Calculations on Co-site Ti in epsilon-cobalt monosilicide with PBEsol (remark: not checked against measurements) yield a formation energy change ΔE_form for a -1.5% hydrostatic change in cell volume of 215 meV, a formation energy change ΔE_form for a +1.5% hydrostatic change in cell volume of -209 meV, a strain-induced change in formation energy, (001) biaxial strain of -2% of 356 meV, a strain-induced change in formation energy, (001) biaxial strain of +2% of -328 meV, a strain-induced shift in formation energy, uniaxial stress along [100], ε = -1% of 63 meV and a strain-induced shift in formation energy, uniaxial stress along [100], ε = +1% of -60 meV. With PBE0-D3(BJ) on a saddle from the learned potential OrbMol-v2, we obtain for the ligand redistribution Ir(CH₂CHCH₂)(CO)₃(g) + Si₂H₆(g) → IrH(CO)₃(g) + CH₂CHCH₂SiH₂SiH₃(g) (remark: not checked against measurements; DFT didn't confirm this saddle) a saddle-point electronic energy relative to the reactant asymptote on the singlet PES (step 1 of 2) of 30.4 kJ mol⁻¹. Calculations on the reaction Ir(cod)Cp(g) + 1/4 CH3OH(g) → Ir(s) + cod(g) + CpH(g) + 1/4 CO(g) (cod: 1,5-cyclooctadiene) with r2SCAN+rVV10//rev-vdW-DF2 (remark: this method missed its lab check, putting depositions too far uphill) yield a ΔE_elec of reaction of 0.37 eV, a reaction free energy ΔG(T = 200 °C, pi = 1 bar for each gas) of -0.61 eV, a reaction free energy ΔG(T = 300 °C, pi = 1 bar for each gas) of -0.81 eV and a reaction free energy ΔG(T = 400 °C, pi = 1 bar for each gas) of -1.00 eV. With optB88-vdW//rev-vdW-DF2, we obtain for CH₃CC* → CH₃C* + C* on Ru(10-11) (remark: the same calculation in rev-vdW-DF2 missed its lab check) an ETS − EIS, with the adsorbed reactant as initial state of 0.69 eV. Calculations on the initial uptake of tetrakis(ethylmethylamido)hafnium after the inhibitor (dimethylamino)trimethylsilane (100 Pa; a layer with a one-molecule gap in each cell wherever it stays) on clean Cu(111) vs. amorphous SiO₂ with 4.1 OH/nm² (partial pressure of the precursor: 10 Pa) with transition-state theory on rev-vdW-DF2//r2SCAN+rVV10 (no better than guessing on published processes) (remark: this method missed its lab check on sticking probabilities; first steps on ideal surfaces, not a film's selectivity; one patch of a glass that a learned potential made; the slab has a lower form; this approach missed its lab check on selectivity; uptake on Cu(111) may be too high; uptake on SiO2 is rough) yield an orders of magnitude by which uptake on Cu(111) is faster than on SiO₂ at 150 °C of 10.0 and an orders of magnitude by which uptake on Cu(111) is faster than on SiO₂ at 250 °C of 10.0. Calculations on an m-Hf₀.₅Zr₀.₅O₂ (001) slab in vacuum (P21/c, 6 cation layers) (alternately stacked Hf and Zr planes, NH replacing O at a coverage of 1 per 27 Å² cell on each face) with LDA on r2SCAN+rVV10 geometries (remark: not checked against measurements; sensitive to the arrangement of H) yield a size of the vacuum-level shift from one face to the other of 0.11 eV. Calculations on antipolar o-ZrO₂ (Pbca) containing 3.12% Al and 3.12% Ga on a cation basis plus compensating V_O on 1.56% of the O sublattice (fully relaxed, single Zr₃₀AlGaO₆₃ SQS) with PBEsol (remark: not checked against measurements) yield a relative energy with respect to the ferroelectric Pca2_1 phase of 3.5 meV per formula unit. With rev-vdW-DF2, we obtain for the reaction Ti(N(CH3)2)Cl* → TiCl* + N(CH3)2* on Si-terminated C54-TiSi2(111) a Ti–N distance in the transition state, breaking bond of 2.97 Å, an imaginary frequency of the transition state (magnitude, rigid slab) of 42 cm^-1, a Bader charge on the adsorbate in the transition state (net) of 0.01 e and a zero-point energy correction to the forward activation energy of -0.01 eV.